DFT results

Crystal & Space group & Functional & Average volume per atom [Å³ per atom] \\
\hline
Cr2C & I4/mcm & HSE12 & 9 \\